DFT results

HSE06 run on orthorhombic Ba3WN3 (space group Cmcm) finished: average DOS within approximately ±0.4 eV of the Fermi level = 0.271 states/eV per atom
r²SCAN run on Cd3ZnS2Te2 (space group P3m1) finished: lowest zone-center optical phonon frequency (negative if imaginary) = 22.54 cm-1
SevenNet-l3i5+D3(BJ) (machine-learned potential) run on orthorhombic Cs2PdTe2 (space group Immm) finished: average volume per atom = 38 A^3/atom
SCAN run on orthorhombic Si4CSn3 (space group Pmm2), +2% biaxial strain in the (001) plane finished: calculated bandgap = 0.0 eV
mBJ run on triclinic C6H2B2Cl2Se4 (space group P-1), at 2 GPa finished: calculated E_g^dir = 3.564 eV
vdW-DF3-opt2 run on hexagonal GaNbCN (space group P-6m2), on the lattice of ScNbCN finished: average DOS within approximately ±0.2 eV of the Fermi level = 0.568 states/eV per atom
TM run on monoclinic Fe5Pt2 (space group C2/m) finished: net spin moment = 2.0 μ_B/atom
HSE06 run on cubic LaPt4Ag (space group F-43m) finished: bulk modulus B_0 = 168 GPa